Simulation summary

With r²SCAN, we obtain for Sr2TaO3(BO3) (space group Cmcm) a magnetic moment per atom of 0.00 Bohr magnetons per atom. With r²SCAN+rVV10, we obtain for tetragonal HgPtC2N2 (space group I4/mmm, #139) a magnetic moment per atom of 0.00 Bohr magnetons per atom. With r²SCAN+rVV10, we obtain for orthorhombic PbO4H4 (space group Fdd2, #43) a magnetic moment per atom of 0.00 Bohr magnetons per atom. Calculations on orthorhombic IrCaAs (space group Pmc21, #26) with r²SCAN yield a magnetic moment per atom of 0.00 Bohr magnetons per atom. With r²SCAN, we obtain for hexagonal Ga2Mn3Lu3Si (space group P-62m, #189) a magnetic moment per atom of 0.00 Bohr magnetons per atom. With r²SCAN, we obtain for YIr2Si2 (space group P4/nmm) a magnetic moment per atom of 0.00 Bohr magnetons per atom. Calculations on gaspéite (nickel carbonate) with B3LYP yield a magnetic moment per atom of 0.00 Bohr magnetons per atom. Calculations on orthorhombic Ir3Ru3Th2B4 (space group Cmmm, #65) with r²SCAN yield a magnetic moment per atom of 0.02 Bohr magnetons per atom. With r²SCANh, we obtain for tetragonal ordered Ga0.5Al0.5P (space group P-4m2, #115) a magnetic moment per atom of 0.00 Bohr magnetons per atom. With r²SCAN+U, we obtain for CeU2O7 (space group Imm2) a magnetic moment per atom of 0.00 Bohr magnetons per atom. With HSE, we obtain for cubic WVBa2O6 (space group Fm-3m, #225) a magnetic moment per atom of 0.00 Bohr magnetons per atom. Calculations on hexagonal Bi2Cs3 (space group P63mc, #186) with GGA-PBEsol yield a magnetic moment per atom of 0.00 Bohr magnetons per atom. Calculations on cubic Cr3Fe2O8 (space group P4332, #212) with r²SCAN+U (remark: the magnetic order is undecided) yield a magnetic moment per atom of 0.15 Bohr magnetons per atom. Calculations on hexagonal Be3OsW2 (space group P63/mmc, #194) with r²SCAN yield a magnetic moment per atom of 0.00 Bohr magnetons per atom. With r²SCAN+rVV10, we obtain for tetragonal TaRhSr2O6 (space group I4/m, #87) a magnetic moment per atom of 0.00 Bohr magnetons per atom. With r²SCAN+U+rVV10, we obtain for trigonal CrInMnI6 (space group P-31c, #163) a magnetic moment per atom of 0.00 Bohr magnetons per atom. Calculations on triclinic V4LiO5 (space group P-1, #2) with r²SCAN+U yield a magnetic moment per atom of 0.00 Bohr magnetons per atom. Calculations on ZnMn2O3 (space group P3m1) with r²SCAN yield a magnetic moment per atom of 0.00 Bohr magnetons per atom. Calculations on Sr7Co2O10 (space group Imm2) with r²SCAN+U yield a magnetic moment per atom of 0.00 Bohr magnetons per atom. Calculations on monoclinic TcV2TiO8 (space group C2/m, #12) with r²SCAN+U yield a magnetic moment per atom of 0.42 Bohr magnetons per atom. With r²SCAN+rVV10, we obtain for orthorhombic CdCsAs (space group Cmcm, #63) a magnetic moment per atom of 0.00 Bohr magnetons per atom. Calculations on orthorhombic YO2H2F (space group Pmmn, #59) with r²SCAN+rVV10 yield a magnetic moment per atom of 0.00 Bohr magnetons per atom. Calculations on tetragonal Cd3Ni2Mg12 (space group I4/mmm, #139) with r²SCAN yield a magnetic moment per atom of 0.00 Bohr magnetons per atom. With r²SCAN, we obtain for hexagonal AuGdSi (space group P-6m2, #187) a magnetic moment per atom of 2.45 Bohr magnetons per atom.